Simulation summary

[DFT-r2SCAN] InGaZnO4 (amorphous, low density, 4.75 g/cm³), O atom (bonded to 3 In and 1 Ga; 2.63 Å from the defect) at an O vacancy holding one H (charge -1; as H on metal; the missing O was bonded to 3 In; nearest metals In at 2.0 Å, In at 2.2 Å, In at 2.3 Å, Ga at 3.2 Å and Zn at 3.6 Å) (remark: such values missed their lab check; a learned potential made the glass; it may ionize in a larger cell; metals trap two of the electrons, and in HSE06 such forms are almost never as stable as charge +1): quadrupole coupling C_Q of ¹⁷O = 0.95 MHz, field-gradient asymmetry η = 0.79
[LAK on r2SCAN geometries] amorphous In-Ga-Zn-O (In:Ga:Zn = 10:1:1), O atom (bonded to 4 In at 2.16 to 2.29 Å), melt-quench model no. 2, without defects (remark: such values missed their lab check; a learned potential made the glass): quadrupole coupling C_Q of ¹⁷O = -3.21 MHz
[DFT-r2SCAN] amorphous In-Ga-Zn-O (In:Ga:Zn = 1:3:2), O atom (bonded to 2 Ga and 1 Zn; 3.46 Å from the defect) at interstitial H (charge -1; as H on metal; nearest metals Zn at 1.8 Å, In at 1.8 Å, Ga at 2.6 Å, Zn at 2.9 Å and Zn at 3.0 Å) (remark: such values missed their lab check; a learned potential made the glass; usually not the lowest form at this charge): quadrupole coupling C_Q of ¹⁷O = -4.72 MHz, field-gradient asymmetry η = 0.62
[LAK on r2SCAN geometries] amorphous In-Ga-Zn oxide (In:Ga:Zn = 3:1:1), O atom (of a hydroxyl; neighbours Zn at 2.14 Å (which has 4 O), In at 2.16 Å (6 O), In at 2.22 Å (6 O); H at 1.005 Å; 1.0 Å from the defect) at interstitial H (charge -1; as a hydroxyl; nearest metals Zn at 2.5 Å, Ga at 2.5 Å, Zn at 2.5 Å, In at 2.6 Å and In at 2.8 Å) (remark: such values missed their lab check; a learned potential made the glass; it may ionize in a larger cell; metals trap two of the electrons, and in HSE06 such forms are almost never as stable as charge +1; includes a lasting rearrangement of the glass; the sign means little, as η is near 1): quadrupole coupling C_Q of ¹⁷O = -3.16 MHz, field-gradient asymmetry η = 0.88
[LAK on r2SCAN geometries] amorphous In-Ga-Zn-O (In:Ga:Zn = 1:4:1), O atom (bonded to 1 Ga and 3 Zn; 3.22 Å from the defect) at an O vacancy holding two H (charge +2; as one H on metal and a hydroxyl; the missing O was bonded to 1 In and 2 Ga; nearest metals Ga at 1.6 Å, Ga at 2.0 Å, In at 2.6 Å, Ga at 3.2 Å and Ga at 3.3 Å) (remark: such values missed their lab check; a learned potential made the glass): quadrupole coupling C_Q of ¹⁷O = -1.99 MHz
[LAK on r2SCAN geometries] amorphous In-Ga-Zn oxide (In:Ga:Zn = 5:1:6), O atom (bonded to 2 In, 1 Ga and 1 Zn at 1.98 to 2.34 Å), defect-free, quenched sample 3 (remark: such values missed their lab check; a learned potential made the glass; the sign means little, as η is near 1): quadrupole coupling C_Q of ¹⁷O = 2.97 MHz
[HSE06 on r2SCAN geometries] amorphous Ga-Zn oxide (Ga:Zn = 2:1), O atom (bonded to 2 Ga and 1 Zn; 3.80 Å from the defect) at an O vacancy (charge 0; the missing O was bonded to 3 Ga; nearest metals Ga at 1.4 Å, Ga at 1.6 Å, Ga at 2.3 Å, Ga at 3.4 Å and Zn at 3.4 Å) (remark: such values missed their lab check; a learned potential made the glass): quadrupole coupling C_Q of ¹⁷O = 5.31 MHz
[DFT-r2SCAN] amorphous In-Ga-Zn-O (In:Ga:Zn = 4:2:3), O atom (bonded to 2 In and 2 Zn at 2.03 to 2.15 Å), melt-quench model no. 6, without defects (remark: such values missed their lab check; a learned potential made the glass): quadrupole coupling C_Q of ¹⁷O = 2.97 MHz, field-gradient asymmetry η = 0.19
[LAK on r2SCAN geometries] amorphous In-Ga-Zn oxide (In:Ga:Zn = 2:1:2), O atom (bonded to 1 In, 1 Ga and 2 Zn; 3.67 Å from the defect) at interstitial H (charge +1; as a hydroxyl; nearest metals Zn at 2.4 Å, Zn at 2.5 Å, In at 2.8 Å, Ga at 3.0 Å and In at 3.1 Å) (remark: such values missed their lab check; a learned potential made the glass): quadrupole coupling C_Q of ¹⁷O = 2.20 MHz
[HSE06 on r2SCAN geometries] amorphous In-Ga-Zn-O (In:Ga:Zn = 5:1:3), O atom (of a hydroxyl; neighbours Ga at 1.90 Å (which has 4 O), Zn at 1.99 Å (4 O); H at 0.966 Å; 0.97 Å from the defect) at interstitial H (charge +1; as a hydroxyl; nearest metals Ga at 2.4 Å, Zn at 2.5 Å, Zn at 2.6 Å, Zn at 3.1 Å and Ga at 3.2 Å) (remark: such values missed their lab check; a learned potential made the glass; includes a lasting rearrangement of the glass; the sign means little, as η is near 1): quadrupole coupling C_Q of ¹⁷O = 7.22 MHz, field-gradient asymmetry η = 0.96
[DFT-r2SCAN] amorphous In-Ga oxide (In:Ga = 1:1), O atom (bonded to 2 In and 1 Ga; 3.56 Å from the defect) at an O vacancy (charge +2; the missing O was bonded to 2 In and 1 Ga; nearest metals In at 2.2 Å, In at 2.4 Å, Ga at 2.8 Å, Ga at 3.1 Å and Ga at 3.4 Å) (remark: such values missed their lab check; a learned potential made the glass; includes a lasting rearrangement of the glass): quadrupole coupling C_Q of ¹⁷O = 5.09 MHz, field-gradient asymmetry η = 0.40
[HSE06 on r2SCAN geometries] amorphous In-Ga-Zn oxide (In:Ga:Zn = 4:1:1), O atom (bonded to 1 In and 3 Zn; 2.83 Å from the defect) at interstitial H (charge -1; as H on metal; nearest metals In at 1.8 Å, Zn at 2.1 Å, In at 2.6 Å, Zn at 2.8 Å and In at 3.0 Å) (remark: such values missed their lab check; a learned potential made the glass; usually not the lowest form at this charge): quadrupole coupling C_Q of ¹⁷O = -1.60 MHz
[LAK on r2SCAN geometries] amorphous In-Ga-Zn-O (In:Ga:Zn = 1:2:1), O atom (bonded to 1 In, 2 Ga and 1 Zn; 3.78 Å from the defect) at interstitial H (charge -1; as H on metal; nearest metals Ga at 1.7 Å, In at 2.1 Å, In at 2.4 Å, Zn at 2.8 Å and In at 3.0 Å) (remark: such values missed their lab check; a learned potential made the glass; usually not the lowest form at this charge; includes a lasting rearrangement of the glass; the sign means little, as η is near 1): quadrupole coupling C_Q of ¹⁷O = 3.30 MHz
[HSE06 on r2SCAN geometries] amorphous-phase Ga2O3, O atom (bonded to 3 Ga; 2.94 Å from the defect) at an O vacancy (charge 0; the missing O was bonded to 3 Ga; nearest metals Ga at 1.6 Å, Ga at 1.6 Å, Ga at 1.9 Å, Ga at 3.4 Å and Ga at 3.5 Å) (remark: such values missed their lab check; a learned potential made the glass; the sign means little, as η is near 1): quadrupole coupling C_Q of ¹⁷O = 4.30 MHz
[DFT-r2SCAN] amorphous In-Ga-Zn-O (In:Ga:Zn = 2:2:1), O atom (bonded to 1 In, 2 Ga and 1 Zn; 2.52 Å from the defect) at interstitial H (charge +1; as a hydroxyl; nearest metals Ga at 2.4 Å, In at 2.5 Å, Ga at 2.5 Å, Zn at 2.6 Å and Ga at 2.9 Å) (remark: such values missed their lab check; a learned potential made the glass): quadrupole coupling C_Q of ¹⁷O = -3.22 MHz, field-gradient asymmetry η = 0.38
[LAK on r2SCAN geometries] amorphous In-Ga-Zn oxide (In:Ga:Zn = 2:1:1), O atom (bonded to 1 In, 1 Ga and 1 Zn; 1.60 Å from the defect) at interstitial H (charge +1; as a hydroxyl; nearest metals Zn at 2.2 Å, Ga at 2.4 Å, Zn at 2.4 Å, In at 2.6 Å and In at 2.8 Å) (remark: such values missed their lab check; a learned potential made the glass): quadrupole coupling C_Q of ¹⁷O = 3.12 MHz
[DFT-r2SCAN] amorphous In-Zn mixed oxide with a molar In-to-Zn ratio of 5:1, O atom (bonded to 3 In; to 4 In without the defect; 3.20 Å from the defect) at interstitial H (charge -1; as H on metal; nearest metals In at 1.9 Å, In at 2.0 Å, In at 2.7 Å, In at 2.9 Å and In at 3.4 Å) (remark: such values missed their lab check; a learned potential made the glass; usually not the lowest form at this charge; includes a lasting rearrangement of the glass): quadrupole coupling C_Q of ¹⁷O = 3.79 MHz, field-gradient asymmetry η = 0.42
[DFT-r2SCAN] amorphous In-Ga-Zn-O (In:Ga:Zn = 3:1:2), O atom (bonded to 1 In, 1 Ga and 1 Zn at 1.89 to 2.10 Å) (the higher in coupling of 2 such), melt-quench model no. 5, without defects (remark: such values missed their lab check; a learned potential made the glass): quadrupole coupling C_Q of ¹⁷O = 4.76 MHz, field-gradient asymmetry η = 0.66
[LAK on r2SCAN geometries] amorphous In-Zn mixed oxide with a molar In-to-Zn ratio of 1:2, O atom (bonded to 1 In and 3 Zn; 3.72 Å from the defect) at an O vacancy (charge +2; the missing O was bonded to 1 In and 3 Zn; nearest metals Zn at 2.0 Å, Zn at 2.2 Å, In at 2.4 Å, Zn at 2.7 Å and Zn at 3.3 Å) (remark: such values missed their lab check; a learned potential made the glass; includes a lasting rearrangement of the glass): quadrupole coupling C_Q of ¹⁷O = -2.15 MHz
[HSE06 on r2SCAN geometries] amorphous In-Ga-Zn-O (In:Ga:Zn = 1:1:2), O atom (bonded to 1 In, 1 Ga and 1 Zn; 3.01 Å from the defect) at an O vacancy holding one H (charge -1; as H on metal; the missing O was bonded to 2 Ga and 1 Zn; nearest metals In at 1.8 Å, Zn at 2.1 Å, Ga at 2.7 Å, In at 3.0 Å and Ga at 3.1 Å) (remark: such values missed their lab check; a learned potential made the glass; it may ionize in a larger cell; metals trap two of the electrons, and in HSE06 such forms are almost never as stable as charge +1): quadrupole coupling C_Q of ¹⁷O = 4.32 MHz